Simulation summary

With r2SCAN+U, we obtain for Y2NiCoO6 (#14) an onset of opposite-spin states below the top of the valence band of 0.48 eV and an energy of the other spin channel's band edge above the conduction band minimum of 0.53 eV.
With r²SCAN, we obtain for Rh3PtGa2 (#10) a 4p orbital population per Ga atom (occupied states) of 2.1 and a barycentre of the filled part of the Ga 4p band referenced to the Fermi energy of -4.25 eV.
Calculations on UNiAs2 (#129) with r²SCAN yield a largest on-site spin moment (sphere-integrated) of 2.18 μB.
Calculations on Li2TlReCl8 (#2) with r2SCAN+rVV10 yield a ΔEf of -1.31 eV per atom.